1. Ni4Ca3Ge4 in Immm, orthorhombic: r2SCAN meta-GGA mean Bader charge (Ca) 1.41 e, mean Bader charge (Ni) -0.46 e, mean Bader charge (Ge) -0.59 e
2. Cu2RbI3 in Pnma, orthorhombic: r2SCAN+rVV10 mean Bader charge (Rb) 0.83 e, mean Bader charge (Cu) 0.35 e, mean Bader charge (I) -0.51 e
3. Ag6ScY in C2/m, monoclinic: r2SCAN meta-GGA mean Bader charge (Y) 1.72 e, mean Bader charge (Sc) 1.61 e, mean Bader charge (Ag) -0.55 e
4. Ga5Rh2 in C2/c, monoclinic: r2SCAN meta-GGA mean Bader charge (Rh) -0.97 e, mean Bader charge (Ga) 0.39 e
5. C6H6O5S in P21/c: r2SCAN+rVV10 mean Bader charge (C) 0.49 e, mean Bader charge (H) 0.32 e, mean Bader charge (O) -1.25 e, mean Bader charge (S) 1.43 e
6. CaPtCl6 in C2/c: r2SCAN+rVV10 mean Bader charge (Ca) 1.64 e, mean Bader charge (Pt) 1.07 e, mean Bader charge (Cl) -0.45 e
7. GaRu2CaP in I4mm, tetragonal: r2SCAN meta-GGA mean Bader charge (Ca) 1.42 e, mean Bader charge (Ru) -0.48 e, mean Bader charge (Ga) 0.12 e, mean Bader charge (P) -0.58 e
8. YbRa2SbO6 in Fm-3m, cubic: r2SCAN meta-GGA mean Bader charge (Ra) 1.61 e, mean Bader charge (Yb) 2.15 e, mean Bader charge (Sb) 3.01 e, mean Bader charge (O) -1.40 e